DFT results

When the reaction WF6 → WF5* + F* (dissociative adsorption) on clean wurtzite ZnO(10-10) surface (1.34 nm² slab cell) is calculated with HSE06-D3(BJ)//r2SCAN+rVV10 (remark: not checked against measurements), the ΔE_ads before reaction (negative if bound) is -2.06 eV and the reaction energy relative to the separated reactants is -1.92 eV.
We ran DFT-r2SCAN on an O atom (bonded to 2 In and 1 Ga; 3.64 Å from the defect) at an O vacancy (charge +2; the missing O was bonded to 1 In and 1 Ga; nearest metals In at 2.4 Å, Ga at 2.5 Å, In at 3.0 Å, Ga at 3.3 Å and Zn at 3.3 Å) in amorphous InGaZnO4 of low density (4.75 g/cm³) (remark: not checked against measurements; a learned potential made the glass; includes a lasting rearrangement of the glass; without the cell's charged background, about 0.2 eV higher per unit of positive charge; with the core hole its sign may differ) and found that its O 1s BE shift (initial state only) vs. mean O BE of the defect-free film is 0.43 eV and its initial-state O 1s core-level binding energy shift relative to the same atom in the defect-free structure is 0.78 eV.
We ran r2SCAN+rVV10 on initially unpassivated aluminum (110) surface with hydrogen adsorbed to an areal density of 1.1 atoms/nm² (lateral cell area of 0.90 nm²) (remark: from a provisional projection) and found that its ICOHP(H-Al), mean for added H bonded to 1 Al is -5.38 eV and its ⟨ICOBI⟩(H–Al), added H, CN_Al = 1 is 0.84.
When the etch step (*O)2SiF2 + CF2(g) → (*O)SiF2-CF2-*O (CF2 inserting into the Si-O back bond) on α-quartz SiO2(0001) with 9.7 F per nm² (1.44 nm² cell) is calculated with transition-state theory on r2SCAN+rVV10 (remark: this method missed its lab check on barriers), the common logarithm of the rate in s⁻¹ per empty site for crossing the barrier from the gas at 1 Torr and 25 °C is -8.4, the common logarithm of the rate in s⁻¹ per empty site for crossing the barrier from the gas at 1 Torr and 250 °C is -4.6, the common logarithm of the rate in s⁻¹ per empty site for crossing the barrier from the gas at 1 Torr and 600 °C is -2.4, the log10 of the elementary-step rate constant in s⁻¹ from the adsorbed state at T = 25 °C is -1.6 and the log10 of the elementary-step rate constant in s⁻¹ from the adsorbed state at T = 250 °C is 3.6.
We ran DFT-PBEsol on adsorbed Cu cluster of size n = 4 on Cu(111) (lowest-energy geometry found, no chemical reaction with the support) (remark: the same calculation in r2SCAN+rVV10 missed its lab check) and found that its energy gain per atom on clustering of isolated adatoms (positive if clustering is favorable) is 0.33 eV, its binding energy of one atom to the rest of the adsorbed cluster, relative to an isolated adatom (positive if bound) is 0.58 eV, its E_form per atom (vs. bulk metal) is 0.63 eV, its Eb = (E_slab + n E_atom − E_cluster/slab)/n is 3.44 eV and its E_frag (2 + 2 atoms, fragments adsorbed) is 0.82 eV.
We ran ωB97M-V/SMD//B3LYP-D4 on the aqueous cleavage of the B-O bond of [B(OH)F2-OSiH3]⁻ (a cluster model of borosilicate glass) by F⁻ (3 further explicit waters, etchant at 1 mol/L, an alternative to the lowest path found, direct path with no adduct) (remark: this method missed its lab check; continuum solvation is poor at so high a charge) and found that its ΔG‡ at 25 °C (maximum rise in G from the reactants or any prior minimum) is 154.3 kJ mol⁻¹.
We ran DFT-HSE06 on the Zr self-interstitial in monoclinic zirconia (P21/c, no. 14) (charge +3, spin 1/2, about C1 symmetry, nucleus: O with 4 Zr at 2.05 to 2.25 Å, 2.05 Å from the atom with the most spin) and found that its ¹⁷O principal hyperfine coupling constant (smallest in magnitude) is 2.49 MHz, its oxygen-17 hyperfine interaction tensor eigenvalue with the middle absolute value is 3.85 MHz, its ¹⁷O HFC principal value Aii (greatest in magnitude) is -8.12 MHz and its core-polarisation term of the isotropic ¹⁷O HFCC is 1.87 MHz.
We ran PBEsol ΔSCF on r2SCAN+rVV10 geometries on a Cl atom (in Cl3Zr; bonded to Zr) of reacted ZrCl4 (split into Cl3Zr (on Hf and O) and Cl (on Hf)) on hydroxylated monoclinic HfO2(-111) surface (2.3 terminal OH/nm², 2.3 bridging OH/nm²) (adsorbate coverage of 0.76 per nm²) (remark: its lab check passed, but had no case like this; other products may be lower) and found that its Cl 2p3/2 XPS binding energy referred to the vacuum level of the surface before adsorption and calibrated to a single measured peak is 203.37 eV.
We ran RPBE//rev-vdW-DF2 on the surface reaction CH3O_ads → CH3_ads + O_ads on single-crystal Mo(321) and found that its activation energy from the adsorbed reactant is 1.37 eV.
We ran rev-vdW-DF2 on the elementary step CHCHC(ad) → CHC(ad) + CH(ad) on TiSi(210) terminated by Si atoms (axis order b < c < a) (remark: not checked against measurements) and found that its ΔE of reaction with adsorbates at infinite separation is 0.64 eV.
When single Ga atom on freestanding monolayer h-BN with a tetravacancy (one N and its three nearest neighbours missing) (relaxed adsorption geometry) is calculated with r2SCAN+rVV10, the Bader charge on the Ga atom is 1.57 e, the μ_Ga (Hirshfeld) is 0.00 μB, the total magnetisation is 1 μB and the d_min(Ga–N) is 1.81 Å.
When H2 adsorbed on a full inhibitor layer of benzotriazole (bound by benzotriazole + NH2* → C6H4N3* + NH3; 3.4 per nm²) on a-Si3N4 surface bearing 4.3 NH2 groups and 4.3 NH groups per nm² (lateral cell area: 1.16 nm²) is calculated with transition-state theory on ωB97M-V//r2SCAN+rVV10 (remark: r2SCAN+rVV10 missed its lab check on layers' densities and losses; one patch of a glass that a learned potential made; the slab has a lower form), the Arrhenius E_des for intact molecular desorption at 250 °C is 0.08 eV, the log10(k_des/s⁻¹) for molecular desorption at 150 °C is 12.0, the log10(k_des/s⁻¹) for molecular desorption at 250 °C is 12.1, the log10(k_des/s⁻¹) for molecular desorption at 350 °C is 12.2 and the log10(k_des/s⁻¹) for molecular desorption at 450 °C is 12.3.
When the (111) intrinsic stacking fault in GaSb (gallium antimonide) (F-43m, no. 216) (εzz = +3% (z ∥ plane normal), enthalpy at the corresponding fixed σzz) is calculated with HSE06 on r2SCAN geometries, the electron potential-energy step across the fault, towards the cation face is -0.016 eV.
When Ge on Al's site in alpha-Al2O3 (R-3c) (charge -2, spin 1/2, about C3 symmetry, nucleus: O with 3 Al at 1.78 to 1.86 Å, 2.73 Å from the atom with the most spin, mean of 3 alike) is calculated with r2SCAN on HSE06 geometries (remark: this charge is never the stable one; in a test radical the isotropic part was over 25% off the all-electron value), the isotropic ¹⁷O hyperfine constant A_iso is -36.1 MHz and the axial component of the ¹⁷O hyperfine tensor, (A∥ − A_iso)/2 is -4.92 MHz.
When SiF3N(CH3)2 on Si-terminated CoSi2(111) is calculated with rev-vdW-DF2 (remark: this method missed its lab check), the adsorption energy (negative values indicate binding) is -0.53 eV and the ΔEf (references: CH4(g), NH3(g), SiH4(g), HF(g), H2(g)) is -3.10 eV.
We ran r2SCAN+rVV10 on the reaction Si2H6(g) → SiH3* + SiH3* (dissociative adsorption; SiH3 goes to the Si atom and SiH3 to the Ga atom) at the two atoms of one dimer (bare Si and bare Ga) on H-terminated Si(001)-(2×1) except at the reaction site (2.36 nm² slab cell) and found that its ZPE contribution to the surface reaction barrier Ea, referenced to the adsorbed reactant is -0.06 eV, its ZPE correction to the transition state energy, referenced to the separated reactants is -0.03 eV, its ZPE contribution to the adsorption energy of the precursor state before reaction is 0.03 eV and its ΔZPE of reaction (separated reactants → product) is -0.01 eV.